Task: estimate the TPSS result for Hf$_4$IrAuSi$_4$ (hafnium iridium gold silicide) in P4/m, tetragonal.
Answer: D(E) averaged from about 0.4 eV below to about 0.4 eV above E$_F$ 0.405 states/eV per atom